Computed values

cubic RuSi (Pm3̄m, no. 221), Ag diffusion by exchange with a vacancy, replacing ruthenium, with a ruthenium-site vacancy as its partner by PBEsol on r2SCAN geometries (remark: the same calculation in r2SCAN missed its lab check; may not be converged with the cell's size; an upper bound) → activation energy of diffusion at a fixed vacancy concentration 3.43 eV